Q: What does r2SCAN+D3(BJ) give for a neutral Cd vacancy defect (VCd) in monoclinic ordered Cd0.5Hg0.5Te [P21/c, monoclinic] (32-atom cell, from the pure elements)?
A: The ΔE_f is 2.4 eV.

Task: estimate the SOGGA result for a neutral In vacancy defect (VIn) (site 1 of 5) in triclinic In5AlAs2Sb4 [P1, triclinic] (36-atom cell, from the pure elements) (remark: doubtful: it includes the strain energy of another functional's geometry).
Answer: ΔE_f 2.9 eV

Q: What does MACE-MPA-0 (machine-learned potential) give for a neutral Au antisite on the Y site (AuY) in trigonal Mg3Y3AuAgCu [P3, trigonal] (27-atom cell, from the pure elements)?
A: The ΔE_f is 0.8 eV.

Q: What does HSE06 hybrid DFT give for rhombohedral IrPdPtAgO6 [R3, rhombohedral]?
A: The Voigt–Reuss–Hill shear modulus is 54.77 GPa, the isotropic Young's modulus in the Voigt–Reuss–Hill (VRH) scheme is 149.8 GPa, the elastic modulus C11 is 294.8 GPa, the elastic modulus C12 is 184.8 GPa, the elastic modulus C13 is 145.9 GPa and the elastic modulus C33 is 207.7 GPa.

Q: What does HSE06 hybrid DFT give for orthorhombic Mg2Cd3SeSTe3 [C2221, orthorhombic]?
A: The enthalpy of formation is -0.8 eV atom⁻¹.

Task: estimate the r2SCAN meta-GGA result for a (110) film of Fe2CuAl3 (about 8 Å thick) (remark: doubtful).
Answer: workfunction 4.5 eV

Task: estimate the optPBE-vdW result for the (110) tetragonal Ir4Co5 surface [I4/mmm, tetragonal] (11.0 Å film) (remark: doubtful: it includes the strain energy of another functional's geometry).
Answer: γ_surf 2.8 J m-2

Q: What does DFT (PBEsol) give for BaAg2AlSe4 [I222] (remark: without LO-TO splitting)?
A: The maximum zone-center phonon frequency (no LO-TO splitting) is 348 1/cm.